ZrIr4Zn2Ge (P4/mmm) by r²SCAN → mean Bader basin volume (Zr) 11.5 Å³, mean Bader basin volume (Ir) 18.5 Å³, mean Bader basin volume (Zn) 10.3 Å³, mean Bader basin volume (Ge) 11.2 Å³
AgScSe2 (R3m) by r²SCAN → mean Bader basin volume (Ag) 23.4 Å³, mean Bader basin volume (Sc) 10.8 Å³, mean Bader basin volume (Se) 30.5 Å³